r2SCAN gives Re5WZr3(11-26) (R-3, no. 148) a surface energy γ of 2.99 J/m2.
r2SCAN predicts that Nb4O5(0 1 0) (Cmmm, no. 65) has a surface energy γ of 0.69 J/m2.
r²SCAN+rVV10 predicts that N2O7S3F6(1 0 0) (P1, no. 1) has a surface energy γ of 0.10 J/m2.
r²SCAN+U predicts that alpha-vanadium(IV) oxide sulfate(0 0 1) has a surface energy γ of 0.15 J/m2.
r2SCAN predicts that the (010) surface of SrSc2Os (Cmcm) has a surface energy γ of 0.37 J/m2.
r²SCAN+rVV10 gives ordered Ta0.75Nb0.25(1 1 0) (Fm-3m, no. 225) a surface energy γ of 2.77 J/m2.
r2SCAN gives NbTi5C6(1 0 -1) (C2/m, no. 12) a surface energy γ of 1.68 J/m2.
r2SCAN gives the (010) surface of Rb2HgH4 (Pnma) a surface energy γ of 0.25 J/m2.
r²SCAN+rVV10 gives the (33-1) surface of Mg2HgSe3 (Cc) a surface energy γ of 0.51 J/m2.
r2SCAN predicts that ReWTaC2N(0 0 1) (Amm2, no. 38) has a surface energy γ of 2.21 J/m2.
r2SCAN predicts that TaLiTeO6(0 0 1) (P42nm, no. 102) (remark: may be polar) has a surface energy γ of 1.47 J/m2.
r²SCAN+rVV10 predicts that Ta2Zr4BeBr12(1 -1 1) (P-1, no. 2) has a surface energy γ of 0.30 J/m2.
PBEsol predicts that PbPt2Sb(1 0 2) (Pmmn, no. 59) has a surface energy γ of 0.80 J/m2.
r2SCAN gives TaSrO3(1 0 1) (Pnma, no. 62) a surface energy γ of 1.19 J/m2.
r2SCAN gives AlHfMn2(3 3 1) (Fm-3m, no. 225) (remark: perhaps lowered by a distortion) a surface energy γ of 1.77 J/m2.
r²SCAN+rVV10 predicts that InNaTe2(11-26) (R-3m, no. 166) has a surface energy γ of 0.38 J/m2.
r²SCAN+rVV10 predicts that the (20-3) surface of NbOI3 (C2) has a surface energy γ of 0.16 J/m2.
r2SCAN gives Ti3Nd2O9(1 0 0) (Cm, no. 8) a surface energy γ of 1.25 J/m2.
r2SCAN predicts that NdP2(1 1 1) (P21/c, no. 14) has a surface energy γ of 0.82 J/m2.
r²SCAN+rVV10 gives silicon ditelluride(21-31) (R3, no. 146) (remark: may be polar) a surface energy γ of 0.42 J/m2.
r2SCAN gives Fe6Ta7(01-15) (R-3m, no. 166) a surface energy γ of 2.99 J/m2.
r2SCAN gives the (001) surface of NbS (I41md) a surface energy γ of 1.16 J/m2.
r²SCAN+rVV10 gives the (101) surface of CuAlSi2N4 (I-4) (remark: may be polar) a surface energy γ of 2.79 J/m2.
r²SCAN+rVV10 predicts that Al3BaLiN4(1 3 0) (P42/m, no. 84) has a surface energy γ of 1.41 J/m2.